Calculated properties

Rh2NiErB(100) (P4/mmm, no. 123) (without spin polarization) was studied in r²SCAN, where its surface energy per unit area equals 2.19 J m-2. The (101) surface of La3Si2O (C2/c) was studied in r²SCAN, where its surface energy per unit area equals 0.82 J m-2.